DFT results

At the B3LYP-D4/C-PCM with 12 explicit outer waters level, aqueous [InCl(H2O)5]²⁺ (octahedral, singlet) shows a mean In–Cl bond distance of 2.446 angstrom, a mean In–O(H2O) bond length of 2.227 angstrom, a total number of HBs donated to the outer solvating waters of 10 and a number of H-bonds accepted from outer-shell waters of 2.